formula & system & functional & remark & ground-state Bader charge of Si [e] & Bader atomic charge q(Si) in the core-hole final state, hole charge counted [e] & local spin moment m$_s$(Si) in the ground state [μ_B] & Si local spin moment in the core-ionized state [μ_B] & core-hole-induced increase in the adsorbate's Bader electron count (overestimates CT) \\
\hline
α-cristobalite SiO$_2$(101) surface with 4.9 single silanol groups per nm² & Si atom (in C4H12N2Si; bonded to 2 N, and to O of the surface) of the adsorbed product of the step O-SiH(NMe2)2* + H → O-Si(NMe2)2* + H2 (earlier: SiH(NMe2)3 binds at O-H and loses NMe2 as HNMe2), coverage 0.61 × 10¹⁴ cm⁻² & r2SCAN on r2SCAN+rVV10 geometries & the product may have lower forms & 2.30 & 2.31 & 0.25 & 0.19 & 0.23 \\